When Au on Si's site next to N on Si's site in diamond cubic Si [Fd-3m] (charge +1, Cs symmetry) is calculated with RPBE at r²SCAN's lattice, the mean bond length d_N–Si from the defect N to its 3 nearest Si atoms (64-atom host supercell, 1×1×1 k-mesh) is 1.871 Å.